{"formula": "21R-SiC", "xc": "MEAM (force field)", "total-energy difference E − E_P63mc [meV per atom]": -2.19}